DFT results

r2SCAN meta-GGA run on niobium monophosphide [F-43m] (remark: doubtful: it includes the strain energy of another functional's geometry) finished: relative energy E_rel (reference: I41md structure) = 936.8 meV/atom